Calculated properties

[HSE06-D3(BJ)//r²SCAN+rVV10] periodic bulk crystal of LaCl3 (P63/m), etch reaction LaCl3(s) + PF3(g) → LaCl3(PF3)(g) (remark: only r2SCAN+rVV10 has a lab check's verdict): overall energy of reaction per atom etched = 3.18 eV